Computed values

| crystal | space group | method | remark | Gibbs free energy of formation at 200 °C from solid Nb and I2 gas at 1 bar (harmonic approximation) [eV atom⁻¹] | Gibbs free energy of formation at 300 °C from solid Nb and I2 gas at 1 bar (harmonic approximation) [eV atom⁻¹] | Gibbs free energy of formation at 400 °C from solid Nb and I2 gas at 1 bar (harmonic approximation) [eV atom⁻¹] |
|---|---|---|---|---|---|---|
| Nb3I8 | #166 | rev-vdW-DF2 | not checked against measurements; open d shells are described poorly without a U | -0.511 | -0.449 | -0.386 |